Calculated properties

1. AlN, H_i-V_N pair, charge -1, spin 1/2, about C1 symmetry, nucleus: Al with 4 N at 1.87 to 1.89 Å, 3.08 Å from the atom with the most spin: PBEsol on HSE06 geometries (remark: the isotropic part lacks core polarization) isotropic component of the aluminum-27 hyperfine interaction 20.9 MHz, axial hyperfine coupling constant b of ²⁷Al with A∥ = a + 2b 1.74 MHz
2. alpha-Al2O3, O_i-C_Al pair, charge +2, spin 1/2, about C1 symmetry, nucleus: Al with 6 O at 1.79 to 2.10 Å, 1.93 Å from the atom with the most spin: DFT-HSE06 (remark: the isotropic part lacks core polarization) isotropic component of the aluminum-27 hyperfine interaction -14.2 MHz, axial hyperfine coupling constant b of ²⁷Al with A∥ = a + 2b 0.99 MHz